compound & symmetry & case & method & specific surface energy [J/m^2] \\
\hline
Ta$_{2}$Sn (103) & I4/mmm, tetragonal & - & r2SCAN+rVV10 & 2.15 \\
jeppeite (potassium hexatitanate) & - & (100) face & r2SCAN meta-GGA & 0.71 \\
YZnAlGe$_{2}$ (10$\bar{1}$2) & P3m1, trigonal & - & r2SCAN meta-GGA & 0.95 \\
Ti$_{3}$MoN$_{4}$ (310) & Pm$\bar{3}$m, cubic & - & r2SCAN meta-GGA & 1.70 \\
SrPt5 & P6/mmm & (21-30) surface & r2SCAN+rVV10 & 1.95 \\
Cu$_{3}$GaTe$_{4}$ (011) & Pmn2$_{1}$, orthorhombic & - & r2SCAN+rVV10 & 0.51 \\
strontianite (SrCO3) & Pnma & (210) surface & r2SCAN meta-GGA & 0.55 \\
VW$_{2}$Mo$_{2}$ (001) & C2/m, monoclinic & - & r2SCAN meta-GGA & 3.64 \\
Cu$_{7}$Al (100) & Fm$\bar{3}$m, cubic & - & r2SCAN meta-GGA & 1.73 \\
K$_{2}$Ga$_{3}$ (213) & I4/mmm, tetragonal & - & r2SCAN meta-GGA & 0.40 \\
Th$_{3}$UN$_{6}$ (21$\bar{3}$1) & R$\bar{3}$, rhombohedral & - & r2SCAN meta-GGA & 1.30 \\
DyHg$_{6}$ (001) & P4/mmm, tetragonal & - & r2SCAN meta-GGA & 0.52 \\
TaMnPd$_{6}$ (112) & P4/mmm, tetragonal & - & r2SCAN meta-GGA & 1.80 \\
TiFe$_{14}$Al (001) & Cmmm, orthorhombic & - & r2SCAN meta-GGA & 2.28 \\
Y$_{12}$Ni$_{6}$In (100) & Im$\bar{3}$, cubic & - & r2SCAN meta-GGA & 1.22 \\
Sn$_{2}$SeS (100) & P2$_{1}$/m, monoclinic & - & r2SCAN meta-GGA & 0.06 \\
Fe$_{2}$O(SO$_{4}$)$_{2}$ (001) & Cmce, orthorhombic & - & r2SCAN+U & 0.58 \\
La2ZrO5 & Pnma & (013) surface & r2SCAN meta-GGA & 0.96 \\
HoSeF (301) & Pnma, orthorhombic & - & r2SCAN+rVV10 & 0.87 \\
Cs$_{2}$In$_{7}$Sb (201) & P$\bar{4}$m2, tetragonal & - & r2SCAN+rVV10 & 0.51 \\
Sr2RhHfO6 & C2/m & (11-1) facet & r2SCAN meta-GGA & 1.32 \\
Ti2GaGe3 & Amm2 & (115) surface & r2SCAN meta-GGA & 1.38 \\
MgBeSn$_{2}$P$_{4}$ (102) & I$\bar{4}$, tetragonal & - & r2SCAN+rVV10 & 1.02 \\
Gd3Pt & Pnma & (110) surface & r2SCAN meta-GGA & 1.02 \\